First-principles data

tetragonal CaLaS2(1 1 0) slab (space group P4/mmm, tetragonal), film 11.5 angstroms in thickness / hybrid DFT (HSE06) / electronic DOS in a window of about ±0.2 eV centered on the Fermi energy 0.280 states/eV per atom
tetragonal FeGa4Rh5 (space group P4/mmm, tetragonal) / DFT (r2SCAN) / electronic DOS in a window of about ±0.2 eV centered on the Fermi energy 0.373 states/eV per atom / spin polarisation in the vicinity of the Fermi level -24.53 % / maximum site-projected spin moment 3.419 μB
orthorhombic Mo2Nb3Ru (space group Cmmm, orthorhombic) / PET-OMat-S (machine-learned potential) / cell volume per atom 17 Å³ per atom
cubic perovskite cesium strontium trifluoride, O_{F}, substitution level 1/21 / DFT-PBEsol / energy of substitution 4.2 eV
monoclinic Cu2SeSnTe3Zn(0 1 0) slab (space group Cm, monoclinic), film 4.2 angstroms in thickness / GAM / theoretical band gap 0.9 eV
monoclinic F4MgO4V3 (space group Pm, monoclinic), Va_{O}^{0} (site 3 of 4), 24 atoms per supercell / DFT (r2SCAN) / strong-absorption onset (α = 10 μm⁻¹) 0.802 eV / reflectivity R(λ = 589 nm) 6.332 % / refractive index n (λ = 589 nm) 1.577 / k (589 nm) 0.305 / refractive index n (λ = 193 nm) 1.897 / k (193 nm) 0.569
Ti3Rh (space group Cmcm), (001) surface, 17.5 Å film / hybrid DFT (HSE06) / work function Φ 4.3 eV
orthorhombic As3GaIn2(1 1 0) slab (space group C222_1, orthorhombic), film 11.3 angstroms in thickness / DFT (r2SCAN) / conduction band minimum below the vacuum level 3.8 eV
orthorhombic CaGa5PdPt (space group Imm2, orthorhombic) / DFT-PBEsol / formation enthalpy -0.6 eV atom⁻¹
cubic Ba2O6SnZr (space group Fm-3m, cubic), Bi_{Sn}, substitution level 1/4 / DFT (r2SCAN) (remark: doubtful) / cell spin magnetic moment 0.407 μB / maximum site-projected spin moment 0.076 μB
cubic BiSb3Y4 (space group Pm-3m, cubic) / PET-OMat-S (machine-learned potential) / cell volume per atom 30 Å³ per atom
hexagonal Fe3PW2(10-10) slab (space group P6_3/mmc, hexagonal), film 4.1 angstroms in thickness / hybrid DFT (HSE06) (remark: doubtful: it includes the strain energy of another functional's geometry) / surface energy γ 3.0 J/m2
ordered W0.75Mo0.25C, (100)-cut slab, ~7 Å thick ({11-20} of the parent hexagonal lattice), outermost Mo replaced by Nb / mBEEF / work function Φ 4.4 eV
monoclinic mercuric tungstate (space group C2/c, monoclinic), S_{O} (4-fold site), substitution level 1/16 / hybrid DFT (HSE06) (remark: doubtful: it includes the strain energy of another functional's geometry) / energy of substitution 2.3 eV
orthorhombic ordered Mg0.5Zn1.5SnO4 (space group Imm2, orthorhombic), Vac_{Zn}^{0} (6-fold site), 28 atoms per supercell / DFT (r2SCAN) / mean outward relaxation of the nearest neighbours around the defect 0.150 Å / max. displacement of host atoms 0.197 Å
tetragonal HfPd4Zn5(1 0 1) slab (space group P4/mmm, tetragonal), film 9.1 angstroms in thickness / WC (remark: doubtful: it includes the strain energy of another functional's geometry) / surface energy γ 2.0 J/m2
tetragonal MgRhZn (space group I4mm, tetragonal) / WC / electronic DOS in a window of about ±0.4 eV centered on the Fermi energy 0.295 states/eV per atom
tetragonal Al5Co4V (space group P4/mmm, tetragonal) / DFT-PBEsol / bulk modulus K 182 GPa
Li2SrSiO4 (space group I-42m), neutral Si vacancy, 32-atom cell / DD-RSH-CAM (remark: doubtful) / theoretical width of the largest electronic gap close to EF 5.246 eV
tetragonal Br4Cs2Mg (space group I4/mmm, tetragonal) / hybrid DFT (HSE06) / second-order elastic constant C44 4.22 GPa / νH 0.295 / vL (polycrystal) 2.542 km/s / polycrystalline transverse sound velocity 1.371 km/s / Debye temperature ΘD from the average sound velocity 135.9 K
orthorhombic C2Hf4N3Ti(0 0 1) slab (space group Immm, orthorhombic), film 7.9 angstroms in thickness / hybrid DFT (HSE06) / work function Φ 3.4 eV
NbPt12Al3 (space group P4/mmm), neutral Pt-on-Al antisite (site 2 of 2), 32-atom cell, from the pure elements / r2SCAN+SOC (remark: doubtful: it includes the strain energy of another functional's geometry) / energy of formation 3.1 eV
spinel nickel orthogermanate / r2SCAN-L / maximum site-projected spin moment 1.608 μB; vs experimental value: ordered moment = 2.2 μB (cubic, for Ni, 4.2 K)
Ni3In (space group I4/mmm), (100) surface, 5.7 Å film / BEEF-vdW / work function Φ 4.8 eV